formula  space group  functional  result
α-LiGaO2  R-3m  DFT-r2SCAN  shear modulus 88 GPa; Young's modulus 218 GPa
hexagonal RbAu$_5$  P6/mmm  DFT-r2SCAN  theoretical band gap 0.00 eV